Simulation summary

[r2SCAN on r2SCAN+rVV10 geometries] SiO2 (amorphous, 4.1 surface OH per nm²), intact adsorbed EtCOOH, adsorbed at a surface density of 0.69 × 10¹⁴ per cm² (remark: one small patch, and a learned potential made the glass; the surface is metastable, as it has a lower form): change in the vacuum energy level from the adsorbate-free to the adsorbate-covered surface = 0.05 eV
[r2SCAN on r2SCAN+rVV10 geometries] hydroxyl-covered (0001) face of alpha-Al2O3 bearing 15.3 bridged OH groups per square nanometre, adsorbed product of the step O-H* + Si(nPr)Cl3 → O-Si(nPr)Cl2* + HCl, adsorbed at a surface density of 0.73 × 10¹⁴ per cm² (remark: the product may have lower forms): change in the vacuum energy level from the adsorbate-free to the adsorbate-covered surface = 0.70 eV
[r2SCAN on r2SCAN+rVV10 geometries] clean (100) surface of silicon with p(2×2) ordering of buckled dimers, intact adsorbed SiMe3(OMe), adsorbed at a surface density of 0.85 × 10¹⁴ per cm² (remark: at best metastable, as a reacted form is lower): change in the vacuum energy level from the adsorbate-free to the adsorbate-covered surface = -1.30 eV